Simulation summary

## Ta2MoRh (#123)
PET-OMat-S (machine-learned potential) results
formation energy: -0.34 eV/atom

## Sc2CrN3 (#139)
vdW-DF-C09 results
remark: not the ground state; doubtful: it includes the strain energy of another functional's geometry
formation energy: -1.86 eV/atom

## BaSr7Pb16 (#6)
DFT (PBEsol) results
formation energy: -0.43 eV/atom

## KScS2 (#164)
DFT-LDA results
formation energy: -1.91 eV/atom

## Cr3SnGe2 (#191)
DFT (PBEsol) results
formation energy: 0.05 eV/atom

## Ag2HgGeTeSSe2 (#1)
MS1 results
formation energy: -0.17 eV/atom

## W2SiC (#44)
r2SCAN+SOC results
formation energy: 0.30 eV/atom

## Al2NP (#160)
r2SCAN meta-GGA results
formation energy: -0.81 eV/atom

## NaK2Br3 (I4/mmm)
HSE06 hybrid DFT results
remark: doubtful: it includes the strain energy of another functional's geometry
formation energy: -1.84 eV/atom

## CoNiW2As4 (#164)
r2SCAN meta-GGA results
formation energy: -0.13 eV/atom

## Y3Sc2GaN6 (P3m1)
PET-OMat-S (machine-learned potential) results
formation energy: -1.49 eV/atom

## KTlGeCl6 (F-43m)
PET-OMat-S (machine-learned potential) results
formation energy: -1.33 eV/atom